Calculated properties

* Ti5TaC6 (space group C2/m), (131) surface: r²SCAN (remark: on (131), N next to Ti, H to C and Ti) DFT-r2SCAN reaction barrier for NH3 dissociation starting from the free molecule and clean surface 0.34 eV, NH3 dissociation barrier relative to the adsorbed molecule at the r2SCAN level 1.25 eV, transition-state (TS) energy for NH3 splitting at the r2SCAN level 0.34 eV
* Ba5Ge3O (space group No. 130), (1 1 2)-oriented surface: r²SCAN (remark: on (112), with the saddle 0.18 eV below the gas) DFT-r2SCAN reaction barrier for NH3 dissociation starting from the free molecule and clean surface 0.00 eV
* La2Th3CN4 (space group R-3m), (10-110) surface: r²SCAN (remark: on (1 0 −1 10), with the saddle 0.27 eV below the gas) DFT-r2SCAN reaction barrier for NH3 dissociation starting from the free molecule and clean surface 0.00 eV
* SrBa3Ge2 (space group No. 26), (0 1 0)-oriented surface: r²SCAN (remark: on (010), with the saddle 0.09 eV below the gas) DFT-r2SCAN reaction barrier for NH3 dissociation starting from the free molecule and clean surface 0.00 eV
* Ba4Zn2O (space group P4/mmm), (001) surface: r²SCAN (remark: on the BaO side of (001), with the saddle 0.44 eV below the gas) DFT-r2SCAN reaction barrier for NH3 dissociation starting from the free molecule and clean surface 0.00 eV
* ZnCa2N2 (space group No. 139), (1 1 0)-oriented surface: r²SCAN (remark: on (110), with the saddle 0.17 eV below the gas) DFT-r2SCAN reaction barrier for NH3 dissociation starting from the free molecule and clean surface 0.00 eV
* Sn3Ba5O (space group No. 140), (1 0 0)-oriented surface: r²SCAN (remark: on (100), N next to Ba, H to Ba and Sn) DFT-r2SCAN reaction barrier for NH3 dissociation starting from the free molecule and clean surface 0.09 eV, NH3 dissociation barrier relative to the adsorbed molecule at the r2SCAN level 0.82 eV, transition-state (TS) energy for NH3 splitting at the r2SCAN level 0.09 eV
* Nb5C4H (space group No. 87), (0 0 1)-oriented surface: r²SCAN (remark: on (001), N next to Nb, H to C and Nb) DFT-r2SCAN reaction barrier for NH3 dissociation starting from the free molecule and clean surface 0.40 eV, NH3 dissociation barrier relative to the adsorbed molecule at the r2SCAN level 1.38 eV, transition-state (TS) energy for NH3 splitting at the r2SCAN level 0.4 eV
* Ba4GeO3 (space group No. 11), (1 0 3)-oriented surface: r²SCAN (remark: on (103), with the saddle 0.35 eV below the gas) DFT-r2SCAN reaction barrier for NH3 dissociation starting from the free molecule and clean surface 0.00 eV
* AlGaSb2 (space group No. 115), (1 1 2)-oriented surface: r²SCAN (remark: on (112), with the saddle 0.12 eV below the gas) DFT-r2SCAN reaction barrier for NH3 dissociation starting from the free molecule and clean surface 0.00 eV
* VAs (space group P63/mmc), (10-10) surface: r²SCAN (remark: on (10−10), with the saddle 0.17 eV below the gas) DFT-r2SCAN reaction barrier for NH3 dissociation starting from the free molecule and clean surface 0.00 eV
* beta-ZrSi (space group Cmcm), (111) surface: r²SCAN (remark: on (111), nearest to Si and Zr) DFT-r2SCAN reaction barrier for NH3 dissociation starting from the free molecule and clean surface 0.06 eV, NH3 dissociation barrier relative to the adsorbed molecule at the r2SCAN level 1.10 eV, transition-state (TS) energy for NH3 splitting at the r2SCAN level 0.06 eV
* Zn2Sr4Ge (space group No. 62), (1 0 1)-oriented surface: r²SCAN (remark: on the first side of (101), with the saddle 0.22 eV below the gas) DFT-r2SCAN reaction barrier for NH3 dissociation starting from the free molecule and clean surface 0.00 eV
* Al3Fe3Si2 (space group No. 2), (1 0 -1)-oriented surface: r²SCAN (remark: on (10−1), with the saddle 0.37 eV below the gas) DFT-r2SCAN reaction barrier for NH3 dissociation starting from the free molecule and clean surface 0.00 eV
* CuScGe (space group No. 189), (11-21)-oriented surface: r²SCAN (remark: on the CuGe side of (11−21), with the saddle 0.42 eV below the gas) DFT-r2SCAN reaction barrier for NH3 dissociation starting from the free molecule and clean surface 0.00 eV
* Sr4GeSi (space group No. 123), (1 0 1)-oriented surface: r²SCAN (remark: on (101)) DFT-r2SCAN reaction barrier for NH3 dissociation starting from the free molecule and clean surface 0.00 eV
* Al2Zn2Cu6HfSi2 (space group No. 71), (1 0 1)-oriented surface: r²SCAN (remark: on the HfCu2Al2 side of (101), with the saddle 0.38 eV below the gas) DFT-r2SCAN reaction barrier for NH3 dissociation starting from the free molecule and clean surface 0.00 eV
* PbSr6GeO2 (space group No. 225), (1 1 0)-oriented surface: r²SCAN (remark: on (110), with the saddle 0.58 eV below the gas) DFT-r2SCAN reaction barrier for NH3 dissociation starting from the free molecule and clean surface 0.00 eV
* Co2WTiGe2 (space group No. 122), (1 1 0)-oriented surface: r²SCAN (remark: on (110), with the saddle 0.95 eV below the gas) DFT-r2SCAN reaction barrier for NH3 dissociation starting from the free molecule and clean surface 0.00 eV